Simulation summary

r²SCAN gives cadmium palladium plutonium oxide (Cd$_{2}$PdPuO$_{6}$) in C2/m a density of states effective mass for electrons of 4.7 m_0, a N$_{c}$ at 300 K of 2.6e+20 cm⁻³, a separation between the lowest conduction band and the next one of the same spin of 0.08 eV, a hole effective mass m$_{h}$* of 3.5 m_0, a m$_{h}$* (DOS) of 7.1 m_0 and a valence-band effective DOS at 300 K of 4.7e+20 cm⁻³. r²SCAN gives lithium neptunium tantalum nitride (Li$_{4}$NpTa$_{3}$N$_{8}$) in R-3m a volume of 11.0 A^3/atom.